First-principles data

* SiHMe3 adsorbed on α-cristobalite SiO2(101) with 2.4 OSiMe3 and 2.4 OH per nm², coverage 0.61 per nm², intact: HSE06-D3//r2SCAN+rVV10 (remark: not checked against measurements; distant slab atoms move, so it may depend on the cell's size; one of several forms of this termination) adsorbate binding energy Eb (more negative = stronger binding) -0.45 eV
* MoF6 adsorbed on amorphous Al2O3 with 7.2 F per nm², molecularly adsorbed at 0.90 per nm²: ωB97M-V//r2SCAN+rVV10 (remark: not checked against measurements; one small patch, and a learned potential made the glass; the surface is metastable, as it has a lower form; at best metastable, as a reacted form is lower in r2SCAN+rVV10) adsorbate binding energy Eb (more negative = stronger binding) -0.72 eV
* HI adsorbed on Mo(321): optB88-vdW//rev-vdW-DF2 (remark: the same calculation in rev-vdW-DF2 missed its lab check) adsorption energy ΔE_ads (exothermic negative) -0.96 eV
* C2H4 adsorbed on Al-terminated θ-CuAl2(001) precovered with 10.9 O per nm², 1.46 nm² cell: rev-vdW-DF2 (remark: this method missed its lab check on clean surfaces; the surface itself rearranges; the layer rearranges into a higher form than its reference, and a lower one may exist; the layer has a lower arrangement that the search missed; may include a further rebuilding of the surface) adsorption energy ΔE_ads (exothermic negative) -0.80 eV, adsorption energy relative to that on the clean surface (positive = destabilized) 0.39 eV
* cyclo[CH2CH2CH2CH2CHCH] adsorbed on Al-terminated γ-TiAl(110): rev-vdW-DF2 (remark: this method missed its lab check) adsorption energy ΔE_ads (exothermic negative) -0.58 eV, formation energy referenced to gas-phase CH4 and H2 4.65 eV
* HfF4 on Si0.5Ge0.5(100)-(2×1):H, one H on every dimer atom, molecularly adsorbed at 0.82 per nm²: RPBE-D3//r2SCAN+rVV10 (remark: not checked against measurements; one random arrangement of the alloy) adsorbate binding energy Eb (more negative = stronger binding) -0.41 eV
* HfCp(NMe2)3 adsorbed on TiN(111), with a full layer of NH in the places of the next N, molecularly adsorbed at 0.68 per nm²: r2SCAN+rVV10 (remark: not checked against measurements; an idealized termination) adsorbate binding energy Eb (more negative = stronger binding) -0.88 eV
* H2O adsorbed on amorphous HfO2 with 6.7 F per nm², molecularly adsorbed at 0.84 per nm²: rev-vdW-DF2//r2SCAN+rVV10 (remark: not checked against measurements; one small patch, and a learned potential made the glass; the surface is metastable, as it has a lower form; a bond of the surface opens) adsorbate binding energy Eb (more negative = stronger binding) -1.19 eV
* acetic acid adsorbed on hydroxylated rutile SnO2(110), with 4.7 terminal OH and 4.7 bridging OH per nm², molecularly adsorbed at 0.78 per nm²: rev-vdW-DF2//r2SCAN+rVV10 (remark: not checked against measurements; depends on the slab's thickness) adsorbate binding energy Eb (more negative = stronger binding) -0.67 eV
* CH2CO adsorbed on Ir(211): RPBE//rev-vdW-DF2 (remark: the same calculation in rev-vdW-DF2 missed its lab check) adsorption energy ΔE_ads (exothermic negative) -1.55 eV, formation energy relative to CH4(g), H2O(g) and H2(g) 2.40 eV
* O2 adsorbed on β-Si3N4(0001) carrying 6.0 F atoms and 6.0 NH groups per square nanometre, molecularly adsorbed at 0.67 per nm²: r2SCAN+rVV10 (remark: not checked against measurements) adsorbate binding energy Eb (more negative = stronger binding) -0.17 eV
* SiF4 on a Si(100)-(2×1) slab whose dimer atoms each carry one F, molecularly adsorbed at 0.85 per nm²: r2SCAN+rVV10 (remark: not checked against measurements) adsorbate binding energy Eb (more negative = stronger binding) -0.42 eV
* adsorbed CH3NH2 on Ni/Si-terminated NiSi(111): RPBE//rev-vdW-DF2 (remark: the same calculation in rev-vdW-DF2 missed its lab check) adsorption energy ΔE_ads (exothermic negative) -0.86 eV, formation energy relative to CH4(g), NH3(g) and H2(g) 0.30 eV
* atomic S adsorbed on a free monolayer of MoS2, areal density of adsorbates: 0.72 nm⁻²: rev-vdW-DF2//r2SCAN+rVV10 (remark: not checked against measurements) adsorbate binding energy Eb (more negative = stronger binding) -2.11 eV
* N2 adsorbed on (100)-oriented, Co/Si-terminated CoSi after prior adsorption of 9.4 SiCl per nm², surface cell area 1.17 nm²: rev-vdW-DF2 (remark: this method missed its lab check on clean surfaces) adsorption energy ΔE_ads (exothermic negative) -0.10 eV
* HF adsorbed on GaN(0001) with 3/4 ML F (three F per four top Ga atoms), molecularly adsorbed at 0.95 per nm²: r2SCAN+rVV10 (remark: not checked against measurements; partly dissociated, with a bond stretched by over 18%; the slab has an unscreened polarization field; a bond of the surface opens) adsorbate binding energy Eb (more negative = stronger binding) -1.31 eV
* adsorbed AlCl on Al/Ni-terminated NiAl(110): rev-vdW-DF2 (remark: this method missed its lab check) adsorption energy ΔE_ads (exothermic negative) -2.33 eV, reaction energy of formation from solid aluminum, gaseous HCl and gaseous H2 -1.94 eV
* C2H2 on the (111) surface of rhodium precovered with 3.0 CHC species per nm², surface cell area 1.01 nm²: r2SCAN+rVV10//rev-vdW-DF2 (remark: the same calculation in rev-vdW-DF2 missed its lab check on clean surfaces; the slab's lower magnetic state isn't used) adsorption energy ΔE_ads (exothermic negative) -2.95 eV, adsorption energy relative to that on the clean surface (positive = destabilized) 0.20 eV
* Ru(CH2CHCHCH2)(PhEt) adsorbed on Ru(0001), PhEt: ethylbenzene: rev-vdW-DF2 (remark: this method missed its lab check) adsorption energy ΔE_ads (exothermic negative) -3.39 eV, reaction energy of formation from solid ruthenium, gaseous CH4 and gaseous H2 9.69 eV
* Pt(acac)2 on an unpassivated Cu(111) surface, molecularly adsorbed at 0.67 per nm²: vdW-DF2 (remark: the same calculation in r2SCAN+rVV10 missed its lab check) adsorbate binding energy Eb (more negative = stronger binding) -1.20 eV
* HNMe2 adsorbed on a free sheet of graphene, coverage 0.77 per nm², intact: RPBE-D3//r2SCAN+rVV10 adsorbate binding energy Eb (more negative = stronger binding) -0.28 eV
* RuO4 adsorbed on hydroxylated monoclinic ZrO2(-111), with 4.5 bridging OH per nm², coverage 0.75 per nm², intact: RPA@PBEsol//r2SCAN+rVV10 (remark: not checked against measurements; a bond of the surface opens) adsorbate binding energy Eb (more negative = stronger binding) -1.20 eV
* AlMe2Cl adsorbed on fluorinated wurtzite ZnO(10-10), with 11.9 F per nm², molecularly adsorbed at 0.75 per nm²: RPBE-D3//r2SCAN+rVV10 (remark: not checked against measurements; counts from the monomer, though the vapour can be largely dimers; the surface is metastable, as it has a lower form; at best metastable, as a reacted form is lower in r2SCAN+rVV10; a bond of the surface opens) adsorbate binding energy Eb (more negative = stronger binding) -1.57 eV
* cyclo[CH2CH2CH2CHCH] adsorbed on Sc/Si-terminated ScSi(010) (axes c < a < b): rev-vdW-DF2 (remark: this method missed its lab check; the program warned about an electronic state) adsorption energy ΔE_ads (exothermic negative) -0.86 eV, formation energy referenced to gas-phase CH4 and H2 3.95 eV
* TiCl4 on the W-ended clean WC(0001) slab, molecularly adsorbed at 1.14 per nm²: rev-vdW-DF2 (remark: the same calculation in r2SCAN+rVV10 missed its lab check; at best metastable, as a reacted form is lower in r2SCAN+rVV10) adsorbate binding energy Eb (more negative = stronger binding) -2.49 eV
* SiH3Cl* on Si-terminated C54-TiSi2(111): optB88-vdW//rev-vdW-DF2 (remark: the same calculation in rev-vdW-DF2 missed its lab check; a pose with a barely broken bond is lower; some starts fell apart, so it may be short-lived) adsorption energy ΔE_ads (exothermic negative) -0.35 eV, formation energy relative to SiH4(g), HCl(g) and H2(g) -1.14 eV
* H2O/Ge(100) adsorption system, bare p(2×2) substrate with buckled dimers, molecularly adsorbed at 0.78 per nm²: rev-vdW-DF2//r2SCAN+rVV10 (remark: the same calculation in r2SCAN+rVV10 missed its lab check) adsorbate binding energy Eb (more negative = stronger binding) -0.48 eV
* cyclo[C(CH2CH3)(SiCl3)CHCHCHCH] on the Ni termination of δ-Ni2Si(100) (cell axes b < a < c): r2SCAN+rVV10//rev-vdW-DF2 (remark: the same calculation in rev-vdW-DF2 missed its lab check) adsorption energy ΔE_ads (exothermic negative) -2.29 eV, E_form using CH4, SiH4, HCl and H2 gases as references 3.17 eV
* cyclo[CH2CH2CH2CHCH] on Si-terminated tetragonal MoSi2(112): optB88-vdW//rev-vdW-DF2 (remark: the same calculation in rev-vdW-DF2 missed its lab check) adsorption energy ΔE_ads (exothermic negative) -1.39 eV, formation energy referenced to gas-phase CH4 and H2 3.41 eV
* CH3NCH2* on Si-terminated IrSi(011) (setting with b < a < c): optB88-vdW//rev-vdW-DF2 (remark: the same calculation in rev-vdW-DF2 missed its lab check) adsorption energy ΔE_ads (exothermic negative) -1.64 eV, formation energy relative to CH4(g), NH3(g) and H2(g) 1.41 eV